Simulation summary

| crystal | space group | method | remark | result |
|---|---|---|---|---|
| CrTaTi | C2/c | r²SCAN | - | density 9.61 g/cm³; energy above competing phases 53 meV/atom; cohesive energy 5.33 eV/atom; states at Fermi level 0.81 per eV per atom |
| La2MoO6 (116) | I-42m | r²SCAN | perhaps lowered by a distortion | surface energy 0.65 J/m² |
| W20AlSi9 | I422 | r²SCAN | - | volume 14.5 Å³ per atom |
| Na2V3O7 | C2/m | r²SCAN | - | bulk modulus 138 GPa |